First-principles data

Calculations on the gas-phase ligand exchange Rh(C2H4)2(acac) + AlCl3 → Rh(C2H4)2Cl + Al(acac)Cl2 (acac: acetylacetonate) with ωB97X-D3(BJ) yield a Rh-O distance (reacting bond in the first reactant) of 2.05 Å, a Rh-O Mayer bond order (reacting bond in the first reactant) of 0.72, a Hirshfeld charge on the Rh in the first reactant of 0.36 e, a Al-Cl distance (reacting bond in the second reactant) of 2.07 Å, a Al-Cl Mayer bond order (reacting bond in the second reactant) of 1.27 and a Hirshfeld charge on the Al in the second reactant of 0.54 e.

With ωB97X-D3(BJ), we obtain for the reactant complex of the gas-phase ligand exchange Rh(hfac)(CO)2 + BH3 → RhH(CO)2 + BH2OC(CF3)(CHC(CF3)(O)) (singlet; hfac: hexafluoroacetylacetonate) a Rh-O distance (bond that the reaction breaks) of 2.04 Å, a Rh-O Mayer bond order (bond that the reaction breaks) of 0.84, a B-H distance (bond that the reaction breaks) of 1.20 Å, a B-H Mayer bond order (bond that the reaction breaks) of 0.94, a Rh-H distance (bond that the reaction forms) of 2.75 Å and a Rh-H Mayer bond order (bond that the reaction forms) of 0.04.